First-principles data

Compound  Case  Theory  Computed energy gap [eV]
antifluorite lithium selenide  -  PBE0@PBE  4.5
MoFe2B4  (001) slab, about 12 Å thick  GGA-PBEsol  0.0